UGeSe in I4/mmm, +1% uniaxial strain along [001] by HISS → calculated VBM–CBM gap 0.00 eV